Computed values

gaseous Ti(O)H (name: hydridooxotitanium) was studied in ωB97M-V without VV10//ωB97X-D3(BJ), where its dipole moment equals 5.14 D.